formula  space group  case  method  remark  E_form [eV atom⁻¹]  expt.
Li₆S₂ClI  P4/mmm  -  r2SCAN  doubtful: it includes the strain energy of another functional's geometry  -1.50  -
CoSi  Fm-3m  -  MACE-MPA-0 (machine-learned potential)  -  0.12  CoSi (FeSi type, P213): formation enthalpy -24 kcal/mol, or -0.52 eV/atom
GaAlS3  C2/m  -  rev-vdW-DF2  doubtful: it includes the strain energy of another functional's geometry  -0.98  -
PbAs₂O₆  P-31m  -  LDA  doubtful: it includes the strain energy of another functional's geometry  -1.53  -
CTi₂O₆  C2  -  revPBE  -  -2.24  -
KNa₄CoO₄  Pmn2₁  -  PBE+U  -  -1.52  -
Sc₄Al₃N₇  R-3m  R-3m ordering, 29% unlike pairs  MACE-MPA-0 (machine-learned potential)  -  -1.59  -
C15 TaCo₂  -  -  PBE  -  -0.22  -
Hg4SSe2Te  Amm2  -  SCAN  doubtful: it includes the strain energy of another functional's geometry  -0.19  -
Y₃Sc₂AlN₆  P3m1  -  PBEsol  doubtful: it includes the strain energy of another functional's geometry  -1.73  -
α-Sr2CrO4  I4/mmm  -  LDA  -  -3.07  -
SnSi₃C₂Ge₂  Cmm2  -  r2SCAN  -  0.38  -
Sn₂GeSiO₈  Pmmm  -  PBEsol  -  -1.86  -
Ga₂NAs  R3m  -  PBE+D2  doubtful: it includes the strain energy of another functional's geometry  -0.14  -
W3Fe  R-3m  -  PBEsol  -  0.15  -
YRu₄Al₈  I4/mmm  -  PBE  doubtful: it includes the strain energy of another functional's geometry  -0.54  -
Ba₃CrO₅  I4/mcm  -  PBE+U  -  -2.80  -
Ba₂SrSeO₆  Fm-3m  -  r2SCAN  -  -2.36  -
CoNiRuSi₆  Imm2  -  PBEsol  -  -0.48  -
ordered Ga₀.₃₇₅Al₀.₆₂₅N  P3m1  P3m1 ordering, 38% unlike pairs  r2SCAN  doubtful: it includes the strain energy of another functional's geometry  -1.30  -
NaLaPt₁₀  P6/mmm  -  PBEsol  -  -0.41  -
La₃CoTiO₈  Cmcm  -  PBE+U  -  -3.29  -
Mo₂Ru₂CP₃  P3m1  -  PET-MAD-S 1.6 (machine-learned potential)  -  -0.22  -
TaSnS₄  -  nanosheet  LDA  doubtful: it includes the strain energy of another functional's geometry  -0.76  -